Computed values

| formula | case | method | remark | net GPC (Rh, 400 °C) [atoms/nm²] |
|---|---|---|---|---|
| thermal ALD of Rh on Rh(100) from Rh(MeCp)(chd), then N2H4 | doses: 10 Pa for 2 s then 100 Pa for 10 s, with 5 s purges, chd: 1,3-cyclohexadiene | a mean-field microkinetic model on optB88-vdW//rev-vdW-DF2 (worse than guessing on published processes) | this model missed its lab check; the model has no sink for the precursor's carbon, so any that stays limits growth; self-limited growth, with solid C favoured; the cycles swing, perhaps falsely, and their mean is taken | 0.52 |